compound & symmetry & functional & remark & heat of formation [eV atom⁻¹] \\
\hline
RbSrFe4As4 & C2/m & DFT-PBE & doubtful: it includes the strain energy of another functional's geometry & -0.37 \\
TiNbC2 & P4/mmm, tetragonal & DFT (LDA) & - & -0.86 \\
Mg4GeSiO8 & F-43m, cubic & SCAN & - & -2.88 \\
Mn4HgGaO7 & P63/mmc, hexagonal & PBE+U & - & -1.70 \\